## Q³ α-cristobalite SiO2(101) surface (4.9 SiOH nm⁻²), band of the O-H stretch of weakly hydrogen-bonded OH bonded to Si (the lower in wavenumber of 2 such; one mode per cell) at the reacting site after the step O-H* + HfCp2Me2 → O-Hf(C5H5)2Me* + CH4, A_cell = 1.6 nm²
DFT-PBEsol results
remark: not checked against measurements; the product may have lower forms
infrared band strength per cell for out-of-plane polarisation: 240 km/mol